SrAg9Zn3 (P-1), neutral Sr interstitial, 26-atom cell / HSEsol / density of states within about 0.4 eV of the Fermi level 0.282 states/eV per atom